[PBEsol] (101̄0)-oriented Pd₇Pt₂ surface (P6̄2m, no. 189), 19.7 Å film: DOS within ~0.2 eV of E_F = 2.039 states/eV per atom
[LDA] Ag₅Sc₄Mg (P4/mmm, no. 123): DOS within ~0.2 eV of E_F = 0.843 states/eV per atom
[optB88-vdW] BaZn, (110) film, about 11 Å thick, with Ca for the outermost Ba: DOS within ~0.2 eV of E_F = 0.679 states/eV per atom
[HSE06] (101)-oriented L10 RhV surface, 6.5 Å film: DOS within ~0.2 eV of E_F = 0.725 states/eV per atom
[r²SCAN] Sr6N2OF3 (C2/m), (010) surface, 11.1 Å film (remark: doubtful: the average over energy may be far from the value at the Fermi level itself, and can even change the other way): DOS within ~0.2 eV of E_F = 0.182 states/eV per atom
[HISS+SOC] Au₂RhNb₂ (Immm, no. 71): DOS within ~0.2 eV of E_F = 0.531 states/eV per atom
[r²SCAN] (001)-oriented NbK₂Cl₂Br₄ surface (C2/m, no. 12), 17.7 Å film: DOS within ~0.2 eV of E_F = 1.057 states/eV per atom
[HISS] Hf₃Se (Cmcm, no. 63): DOS within ~0.2 eV of E_F = 0.409 states/eV per atom
[HSE12s] In₅Y₄Sr (P4/mmm, no. 123): DOS within ~0.2 eV of E_F = 0.480 states/eV per atom
[PBEsol] (010)-oriented ZrSc₅N₆ surface (C2/m, no. 12), 14.3 Å film: DOS within ~0.2 eV of E_F = 0.150 states/eV per atom
[PBEsol] CoCuSn4, (11-20) film, about 9 Å thick ({110} on the underlying cubic axes), with In for the outermost Sn: DOS within ~0.2 eV of E_F = 0.571 states/eV per atom
[PBEsol] (001)-oriented Al₂PdPt₈ surface (C2/m, no. 12), 11.9 Å film: DOS within ~0.2 eV of E_F = 0.867 states/eV per atom
[HSE06] (112̄0)-oriented Al₂Mo₄WTa surface (R3̄m, no. 166), 11.1 Å film (remark: doubtful): DOS within ~0.2 eV of E_F = 0.768 states/eV per atom
[HSE06] (110)-oriented InAuMg surface (F4̄3m, no. 216), 9.1 Å film: DOS within ~0.2 eV of E_F = 0.323 states/eV per atom
[r2SCAN+SOC] Y₃GeTe₂ (P3̄m1, no. 164): DOS within ~0.2 eV of E_F = 0.324 states/eV per atom
[r2SCAN+SOC] (101̄0)-oriented InPd₂Sr surface (P6₃/mmc, no. 194), 7.9 Å film (remark: doubtful): DOS within ~0.2 eV of E_F = 0.509 states/eV per atom